Simulation summary

Task: estimate the LAK with a full core hole on r2SCAN geometries result for the O atom (of those within 4 Å) whose 1s level changes most at an O vacancy (charge 0) in In-Ga-Zn oxide (amorphous, 1:4:1 metal atomic ratio) (remark: such values missed their lab check; a learned potential made the glass; some sites may ionize in a larger cell; some sites include a lasting rearrangement of the glass).
Answer: O K-edge XAS onset energy averaged over 32 sites (at a cross section of 0.25 Mb, broadened by 1 eV, aligned to the experimental ZnO peak) 532.07 eV, lowest site-resolved O K-edge NEXAFS onset (32 sites, threshold of 0.25 Mb, spectra broadened by 1 eV and calibrated to the experimental peak of ZnO) 531.30 eV, onset energy E_onset of the O K absorption edge at 0.25 Mb (largest of 32 site values, 1 eV broadening, calibrated against the measured ZnO peak) 533.19 eV, O K-edge onset std. dev. (1σ, 32 sites) 0.48 eV, ⟨E_onset⟩ of the O K edge (mean of 8 sites coordinated to 3 Ga, σ_abs = 0.25 Mb, broadening 1 eV, aligned to exp. ZnO peak) 532.53 eV and average O K-edge XAS onset for the 8 atoms with 1 In and 2 Ga nearest neighbors (σ_abs = 0.25 Mb, 1 eV broadening, calibrated against the measured peak of ZnO) 532.04 eV

Task: estimate the PBEsol on r2SCAN geometries result for an B atom occupying an Ru site in amorphous Ru46W28N26 (unweighted average over sites) (remark: not checked against measurements; a learned potential made the glass; some hops differ from the host atom's; only 1 site gave a value; sites were chosen for an easy hop of the host's atom).
Answer: vacancy binding energy, Eb, with a neighbouring Ru vacancy (positive if attractive) 0.02 eV

Task: estimate the PBEsol ΔSCF on r2SCAN+rVV10 geometries result for a Si atom (in Cl5Si2; bonded to 2 Cl and Si, and to O of the surface) of the adsorbed product of the step O-H* + Si2Cl6 → O-Si(SiCl3)Cl2* + HCl (SiCl3 = trichlorosilyl) on AlN(10-10) with one OH adsorbed at each top-layer Al site and one H at each top-layer N site (surface concentration Γ = 1.08 nm⁻²) (remark: its lab check passed, but had no case like this; the surface is metastable, as it has a lower form; the product may have lower forms).
Answer: Si 2p3/2 BE (vs. E_vac of the adsorbate-free surface, one-point calibration to experiment) 107.24 eV

Task: estimate the ωB97X-D3(BJ) result for the transition state of the gas-phase abstraction Al(CH3CH(CH3)O)(CH3)2 + H → Al(CH3CH(CH3)O)(CH2)(CH3) + H2 (doublet-state reaction).
Answer: imaginary frequency magnitude 1443 cm^-1, Hirshfeld group charge Q of the atoms originating from the first reactant 0.02 e and spin density summed over the first reactant's atoms 0.57